DFT-r2SCAN predicts that an O atom (bonded to 1 Ga and 2 Zn; 3.65 Å from the defect) at an O vacancy holding one H (charge +1; as H on metal; the missing O was bonded to 1 Ga and 2 Zn; nearest metals Ga at 1.8 Å, Zn at 1.9 Å, Zn at 2.6 Å, Zn at 3.4 Å and Ga at 3.4 Å) in amorphous Ga-Zn oxide (Ga:Zn = 1:2) (remark: such values missed their lab check; a learned potential made the glass) has a ¹⁷O quadrupole coupling C_Q (eQV_zz/h) of 5.12 MHz and a η_Q of 0.42.
DFT-r2SCAN predicts that Pt_i migration in HfC (Fm-3m, cubic) has a q_Bader(Pt) at the transition state of -0.57 e, a magnetic moment of Pt at the transition state of 0 μ_B, a saddle-point relaxation volume of 28.2 Å3, a d_min(Pt-C) at the TS of 1.95 Å and a d_min(Pt-Hf) at the TS of 2.24 Å.
DFT-r2SCAN predicts that a Zn atom (bonded to 4 O; 2.24 Å from the defect) at an O vacancy (charge +2; the missing O was bonded to 1 In, 2 Ga and 1 Zn; nearest metals Zn at 2.2 Å, Ga at 2.3 Å, Ga at 2.3 Å, In at 2.5 Å and Ga at 3.3 Å) in amorphous multicomponent oxide with In, Ga and Zn cations in a mole ratio of 2:3:1 (remark: such values missed their lab check; a learned potential made the glass; includes a lasting rearrangement of the glass) has a ⁶⁷Zn quadrupolar coupling constant C_Q of 25.0 MHz and a η_Q of 0.39.
DFT-HSE06 gives F on O's site next to N on O's site in HfZrO4 (Pc) (polar orthorhombic phase, Hf and Zr in alternate (001) planes, charge +1, spin 1/2, on the O site with 1 Hf and 2 Zr at a mean 2.11 Å and the O site with 2 Hf and 1 Zr at a mean 2.11 Å, about C1 symmetry, nucleus: N with 2 Hf at 2.11 to 2.17 Å and 1 Zr at 2.22 Å, part of the defect and with the most spin) (remark: this charge is never the stable one) a net p-electron spin within the atom's projector augmented-wave sphere of 0.525 electrons.
CCSD(T)//ωB97X-D3(BJ) predicts that gaseous SbCl2(NHtBu) (name: (tert-butylamido)dichloroantimony) (remark: not checked against measurements; the ion is at best metastable) has an adiabatic ionization energy (AIE) of 8.46 eV.
r2SCAN ΔSCF gives a carbon atom occupying an oxygen lattice site adjacent to a molybdenum atom occupying an indium lattice site in bixbyite In2O3 (Ia-3, cubic) (charge +3, on the In site with 6 O at 2.18 Å, atom: Mo with 1 C at 1.82 Å and 5 O at 2.02 to 2.13 Å, part of the defect) (remark: such values missed their lab check, which had only other elements; less sure, as charge may have moved towards the hole) a Mo 3d core-level shift with respect to Mo_In in the +3 charge state of -2.31 eV and a final-state relaxation contribution to the Mo 3d BE shift (reference: Mo on the In sublattice at charge +3) of 0.01 eV.
r2SCAN molecular dynamics predicts that one impact of a neutral 25 eV Cl atom on Br-terminated Si(100)-(2×1) (one Br per dimer atom) (at normal incidence onto a 0 K slab, aimed 0.1 Å from the highest Si, flight line 0.77 Å from Br (2.1 Å above the top) and 0.10 Å from Si (at the top), depth below the top host atom, heights above it negative) (remark: one trajectory, not a mean) has a kinetic energy of the projectile at t = 0.8 fs of 25.29 eV, a kinetic energy of the projectile at t = 6.1 fs of 25.35 eV, a kinetic energy of the projectile at t = 11.5 fs of 25.34 eV, a kinetic energy of the projectile at t = 16.9 fs of 23.88 eV, a kinetic energy of the projectile at t = 22.9 fs of 12.97 eV and a kinetic energy of the projectile at t = 25.2 fs of 8.28 eV.
PBEsol with a finer k-mesh on r2SCAN+rVV10 geometries gives a shorted capacitor of wurtzite Al0.67Sc0.33N (0001) between Ti-ended TiN(111) electrodes (8 cation planes thick, ordered alloy with zigzag chains of the rarer cation, rock-salt TiN strained to fit the film, abrupt single-domain model, with Nb in place of the metal of the electrode's first plane at its top interface, polarized away from the top interface) (remark: the same calculation in HSE06 missed its lab check; the electrode is strained by up to 5.6%) a conduction-band offset from the electrode Fermi level (P away from the interface) of 0.55 eV, an electron barrier height for polarization directed toward the interface of 1.48 eV, a hole barrier height for polarization directed away from the interface of 2.36 eV and a hole injection barrier at the electrode to which the polarization points of 1.42 eV.
binary-encounter-Bethe (BEB) theory on G0W0 levels//ωB97X-D3(BJ) predicts that gaseous SCl (name: sulfur monochloride) (remark: not checked against measurements) has an electron energy at which the ionization cross section peaks of 64 eV.
r2SCAN+rVV10 predicts that Si2Cl6/Ge(100)-(2×1)-H (one H bonded to each dimer atom) (0.78 intact molecules per nm²) has a deformation energy of the substrate of 0.02 eV, an E(adsorbate in adsorbed geometry) − E(relaxed free adsorbate) of 0.09 eV, an interaction energy of the deformed adsorbate and surface of -0.60 eV and an adsorption energy contribution from nonlocal vdW correlation of -0.47 eV.
scalar-relativistic LDA gives a neutral Lu atom interacting with a neutral Re atom in vacuum (vs. E_cm, classical scattering on the repulsive part of V(r), lowest state found) (remark: not checked against measurements) a diffusion cross section at 100 eV of 4.88 Å², a diffusion cross section at 300 eV of 3.37 Å², a diffusion cross section at 1000 eV of 2.08 Å² and a diffusion cross section at 3000 eV of 1.24 Å².
r2SCAN on HSE06 geometries gives a silicon antisite on the hafnium site adjacent to an oxygen monovacancy in hafnon (HfSiO4) (charge +1, spin 1/2, about Cs symmetry, nucleus: O with 1 Si at 1.59 Å and 1 Hf at 2.00 Å, 3.51 Å from the atom with the most spin, mean of 2 alike) (remark: this charge is never the stable one; in a test radical the isotropic part was over 25% off the all-electron value) an a_iso(¹⁷O) of -5.50 MHz and an anisotropic part b of the ¹⁷O hyperfine interaction (A∥ = a_iso + 2b) of -1.81 MHz.
rev-vdW-DF2 predicts that an ordered monolayer of the sulfonic acid C4H10O3S (R-SO3H → RSO3* + H*, R = butyl, H* on a surface anion) on adsorbate-free β-phase Ga2O3(010) (remark: this kind of calculation missed its lab check) has a most favourable monolayer density in terms of energy per molecule (of 1.46, 2.91 and 4.37) of 1.46 molecules/nm².
r2SCAN+rVV10//rev-vdW-DF2 gives the reaction Ti(CH3NCH2)(N(CH3)2)3* → Ti(N(CH3)2)3* + CH3NCH2* on Si/Ti-terminated Ti5Si3(0001) (remark: this method puts whole depositions too far uphill; run without spin, with rev-vdW-DF2's change with spin added; the program warned about an electronic state) a reaction energy for separately adsorbed reactants and products of -1.46 eV.
DD-r2SCAN predicts that an aluminum atom occupying a titanium lattice site in rutile TiO2 (P4_2/mnm, tetragonal) (spin magnetic moments of 2 and 1 μB in charge states +1 and 0, respectively) (remark: depends on the cell's size) has a ΔQ (+1/0) of 3.48 amu^½ Å and a maximum ionic displacement between the +1 and 0 charge states of 0.24 Å.
finite-field PBEsol predicts that those unreacted O-H bonds that were held in place (2 per cell) around the step Ta-O-H* + HfCl4 → Ta-O-HfCl3* + HCl (earlier: TaCl5 binds at O-H and loses Cl as HCl, then H2O replaces the grafted group's Cl with OH, releasing HCl (four times)) on α-cristobalite SiO2(101) with 4.9 single silanols per nm² (1.6 nm² cell) (remark: not checked against measurements; each bond is taken as a local mode) has a pre-reaction IR intensity summed over their stretching modes, with the field perpendicular to the surface of 4 km/mol.
a mean-field microkinetic model on optB88-vdW//rev-vdW-DF2 (worse than guessing on published processes) predicts that Mo growth on Mo(111) by thermal ALD with alternating Mo(N(CH3)2)4 and NH3 pulses (doses: 10 Pa for 2 s then 100 Pa for 10 s, with 5 s purges) (remark: this model missed its lab check; the model has no sink for the precursor's carbon, so any that stays limits growth; saturation is unsure, as dense layers rebuild the surface; no growth of Mo, with solid C favoured; that may be false, as this functional puts deposition too far uphill) has a net growth per cycle of molybdenum at a deposition temperature of 100 °C of 0.00 atoms/nm², a net growth per cycle of molybdenum at a deposition temperature of 200 °C of 0.00 atoms/nm², a net growth per cycle of molybdenum at a deposition temperature of 300 °C of 0.061 atoms/nm² and a net growth per cycle of molybdenum at a deposition temperature of 400 °C of 0.030 atoms/nm².
DLPNO-CCSD(T)/CBS//B3LYP-D4 plus ωB97M-V/SMD solvation gives the aqueous-phase reaction of NH2O⁻ with SiF3-SiH3 (Si cluster model) that breaks the Si-Si bond (3 added explicit waters, c(etchant) = 1 mol/L, along the associative path) (remark: this method missed its lab check; the change with temperature is unreliable) a common logarithm of the transition-state theory (TST) rate per bond per second in 1 molar etchant at 80 °C of 5.0.
DFT-HSE06 gives a fluorine atom occupying an oxygen lattice site adjacent to an yttrium atom occupying a hafnium lattice site in baddeleyite-type HfO2 (charge -1, spin 1/2, on the O site with 3 Hf at a mean 2.08 Å, about C1 symmetry, nucleus: Hf with 7 O at 2.07 to 2.25 Å, 3.19 Å from the atom with the most spin) a Voronoi spin population of the atom of 0.167 electrons, a net s-electron spin within the atom's projector augmented-wave sphere of 0.001 electrons, a net p-electron spin within the atom's projector augmented-wave sphere of 0.003 electrons and a d contribution to the site's PAW-sphere spin magnetisation of 0.139 electrons.
DD-PBE0 on r2SCAN geometries predicts that interstitial Sn in amorphous HfO2 (ground-state site in each structural model, averaged over models) (remark: not checked against measurements; a learned potential made the glass) has a trap level E_t − E_v (4+/2+) of 2.59 eV and a trap level E_t − E_v (2+/0) of 4.13 eV.
DFT-r2SCAN predicts that O replacing C at the 90° Lomer dislocation in C (Fd-3m, cubic) (Burgers vector 1/2⟨110⟩, line along ⟨110⟩, glide plane (001), core structure: 5/7 ring, one defect per 10.1 Å of line) (remark: not checked against measurements; the crystal between the cell's cores is strongly sheared) has a charge transition level ε(+1/0) at the dislocation core, relative to the bulk VBM of 0.40 eV, a charge transition level ε(0/-1) at the dislocation core, relative to the bulk VBM of 2.70 eV, a charge transition level ε(-1/-2) at the dislocation core, relative to the bulk VBM of 3.40 eV, a (+1/0) transition level above the bulk valence band maximum for the defect in bulk material of 1.48 eV and a (0/-1) transition level above the bulk valence band maximum for the defect in bulk material of 3.55 eV.
HSE06 on r2SCAN geometries predicts that a Zn atom (bonded to 4 O; 3.47 Å from the defect) (the higher in coupling of 2 such) at an O vacancy holding one H (charge -1; as H on metal; the missing O was bonded to 1 Ga and 3 Zn; nearest metals Zn at 1.5 Å, Ga at 1.7 Å, Zn at 2.0 Å, Zn at 2.3 Å and Ga at 3.5 Å) in amorphous multicomponent oxide with In, Ga and Zn cations in a mole ratio of 1:3:6 (remark: such values missed their lab check; a learned potential made the glass; metals trap two of the electrons, and in HSE06 such forms are almost never as stable as charge +1) has a ⁶⁷Zn quadrupolar coupling constant C_Q of 28.5 MHz.
r2SCAN-D4/SMD//B3LYP-D4 gives the aqueous oxidation of the Si-Si bond of SiF3-SiH2CH3 (a cluster model of carbon-doped silicon) by HO2⁻ (3 further explicit waters, etchant at 1 mol/L, multistep oxidation) (remark: this method missed its lab check; the change with temperature is unreliable; another path, with a much lower barrier, may be taken instead) a common logarithm of the transition-state theory (TST) rate per bond per second in 1 molar etchant at 80 °C of 8.8.
DFT (LDA) gives polar orthorhombic (Pca21) ZrO2 with C on 1.56% of the anion sites and compensating vacancies on 1.56% of the O sites (stress-free, Zr32CO62 cell, lowest unconstrained path found for polarization reversal in 32 formula units) (remark: not checked against measurements; its saddle is one of uniform reversal) a transition-state energy for polarization switching, relative to the initial polar state of 9.8 meV per formula unit.
LAK ΔSCF on r2SCAN geometries gives an O atom (of a hydroxyl; neighbours Ga at 1.86 Å (which has 4 O), Ga at 2.04 Å (5 O); H at 1.007 Å; 1.01 Å from the defect) at interstitial H (charge +1; as a hydroxyl; nearest metals Ga at 2.3 Å, Ga at 2.5 Å, Zn at 2.6 Å, Ga at 2.6 Å and Zn at 3.1 Å) in amorphous Ga-Zn-O with Ga:Zn = 5:1 (remark: a learned potential made the glass; without the cell's charged background, about 0.2 eV higher per unit of positive charge) an O 1s core-level shift (CLS) from the mean O binding energy in the pristine film of 1.01 eV.
DFT-HSE06 gives C replacing O, plus added H, near the interface of an amorphous SiO2 layer on amorphous InGaZnO4 (1.7 Å from interface 1 on the amorphous InGaZnO4 side) (remark: one site in one model; includes a wider rearrangement of the stack; an unsure charge correction; the passivant doesn't stay bonded at the defect; not checked against measurements) an E_b(H) at constant q = +4 (vs. free H atom, E_b > 0 means bound) of 0.94 eV.
harmonic transition-state theory on RPBE//rev-vdW-DF2 gives the cleavage of cyclo[CH2CH2CH2CH2CH2CH2]* to cyclo[CH2CH2CH2CH2CH2CH]* + H* on C49-TiSi2(021), Si termination, with axis lengths a < c < b (remark: the reactant is unbound in this method, so this means little) a log10 of the forward rate constant in s⁻¹ at 200 °C of -4.9, a log10 of the forward rate constant in s⁻¹ at 300 °C of -1.8 and a log10 of the forward rate constant in s⁻¹ at 400 °C of 0.3.
DFT-HSE06 gives the nitrogen vacancy with an added fluorine atom near the interface of Al2SiO5 deposited on GaN(0001) (distance from interface 2 0.8 Å, within GaN, (000-1) N-face in contact with Al2SiO5) (remark: one site in one model; includes a wider rearrangement of the stack; its depth differs with its charge; not checked against measurements) an E_b(F) at constant q = 0 (vs. free F atom, E_b > 0 means bound) of 5.57 eV and a fluorine binding energy referenced to the isolated atom in the n-type limit (Fermi energy at the CBM of GaN, positive if favorable) of 5.30 eV.
DFT-HSE06 predicts that a gold atom occupying a titanium lattice site in tetragonal SrTiO3 (I4/mcm, tetragonal) (spin magnetic moments of 1 and 0 μB in charge states -2 and -3, respectively) (remark: one charge is never the lowest (negative U); depends on the cell's size; may include a distortion of the host itself) has a ΔQ (-2/-3) of 15.10 amu^½ Å and a maximum ionic displacement between the -2 and -3 charge states of 0.91 Å.
DFT-r2SCAN gives an interstitial Ge atom in a-SiC:H with 42% H (q = +2, ensemble mean over amorphous models, lowest-energy site in each) (remark: this method missed its lab check; the glass is a bond-switching model; charge or spin leaves the guest in some cells) a distance between Ge and the closest atom of 1.66 Å.
DFT-r2SCAN gives an In atom (neighbours O at 2.10, 2.15, 2.16, 2.19 and 2.20 Å; nearest metal Zn at 2.99 Å; 2.3 Å from the defect) at an O vacancy with one H 3.5 Å away (charge 0; as H on metal; the missing O was bonded to 3 In; the metals nearest to the vacant site are In at 2.0 Å, In at 2.3 Å, In at 2.5 Å, In at 2.8 Å and Zn at 3.4 Å) in amorphous multicomponent oxide with In, Ga and Zn cations in a mole ratio of 5:1:6 (remark: a learned potential made the glass; it may ionize in a larger cell; this form is never the stable one in HSE06) a s-channel spin population in the atom's projector augmented-wave sphere of 0.003 electrons, an α minus β p-electron population in the atom's PAW sphere of 0.004 electrons and a net spin of d character in the atom's projector augmented-wave sphere of 0.004 electrons.
optB86b-vdW on r2SCAN geometries gives Sn solute in Ni3Si (Pm-3m, cubic) (Δμ_i ≤ 0 and vacancy E_f ≥ 0 as the only bounds on the rich limits, no limits from other compounds) (remark: the same calculation in r2SCAN missed its lab check; this route is in doubt) an equilibrium activation energy Q for diffusion via Ni vacancies in the Ni-rich limit, measured from its lowest-energy site of 4.34 eV and an equilibrium activation energy for diffusion by the Ni vacancy mechanism, relative to its most stable site (Si-rich limit) of 1.57 eV.